| compound | theory | remark | thermochemical threshold E$_{th}$(0 K) [eV] |
|---|---|---|---|
| gas-phase dissociative electron attachment e⁻ + MoCpCl(CO) → MoCp(CO) + Cl⁻ | B2GP-PLYP-D3(BJ)//ωB97X-D3(BJ) | not checked against measurements; a ground state's spin is unsure; spin-contaminated | 0.92 |
| the gas-phase dissociative ionization e⁻ + AlH(NEt2) → Al(NEt2) + H⁺ + 2 e⁻ | B2GP-PLYP-D3(BJ)//ωB97X-D3(BJ) | not checked against measurements | 15.33 |
| the gas-phase ion-pair formation e⁻ + ZrCl2(OtBu) → ZrCl(OtBu)⁺ + Cl⁻ + e⁻ | B2GP-PLYP-D3(BJ)//ωB97X-D3(BJ) | not checked against measurements | 8.12 |
| gas-phase ion-pair formation e⁻ + GaCl2(SMe) → GaCl2⁻ + SMe⁺ + e⁻ | B2GP-PLYP-D3(BJ)//ωB97X-D3(BJ) | not checked against measurements | 9.38 |
| gas-phase dissociative electron attachment e⁻ + TeH(NHMe) → Te(NHMe)⁻ + H | B2GP-PLYP-D3(BJ)//ωB97X-D3(BJ) | not checked against measurements | 0.95 |
| gas-phase dissociative electron attachment e⁻ + HfCl3(NMe2) → HfCl2(NMe2) + Cl⁻ | PBE0-D3(BJ)//ωB97X-D3(BJ) | not checked against measurements | 1.72 |
| the gas-phase dissociative electron attachment e⁻ + ZrCl2Br → ZrClBr⁻ + Cl | ωB97M-V//ωB97X-D3(BJ) | not checked against measurements; a ground state's spin is unsure | 3.66 |
| the gas-phase dissociative electron attachment e⁻ + ScCl2(OEt) → ScCl2 + OEt⁻ | PBE0-D3(BJ)//ωB97X-D3(BJ) | not checked against measurements | 3.50 |
| gas-phase ion-pair formation e⁻ + GaMe(OSiH3) → Ga(OSiH3)⁺ + CH3⁻ + e⁻ | ωB97M-V//ωB97X-D3(BJ) | not checked against measurements | 10.39 |
| V⁺ + O⁻ ion-pair channel in gas-phase electron–VO collisions | B2GP-PLYP-D3(BJ)//ωB97X-D3(BJ) | not checked against measurements | 11.74 |
| electron-attachment-induced dissociation of gaseous WO into W⁻ and a neutral oxygen atom | B2GP-PLYP-D3(BJ)//ωB97X-D3(BJ) | not checked against measurements; includes a large, rough spin-orbit shift; a ground state's spin is unsure | 6.62 |
| H-loss channel forming BH(CF$_{3}$)⁻ in DEA to gaseous BH$_{2}$(CF$_{3}$) | B2GP-PLYP-D3(BJ)//ωB97X-D3(BJ) | not checked against measurements; a ground state's spin is unsure | 3.38 |